{"formula": "the reaction SiH2* → SiH* + H* on Ir(111)", "xc": "r²SCAN+rVV10//rev-vdW-DF2", "remark": "the same calculation in rev-vdW-DF2 missed its lab check; no saddle was found on the path", "energy of the proposed path's top above the adsorbed reactant [eV]": 0.00}
{"formula": "wurtzite cadmium selenide", "sg": "P6₃mc, no. 186", "case": "Ga incorporated on the Cd sublattice, dopant-favourable growth limit, (Δμ_Ga, Δμ_Cd) = (0, -0.1) eV with respect to the elements", "xc": "r²SCAN+rVV10 with HSE06 band edges + a hydrogenic model with r²SCAN's band mass", "remark": "not checked against measurements", "formation energy with Fermi level at valence band top (charge 0) [eV]": 0.48}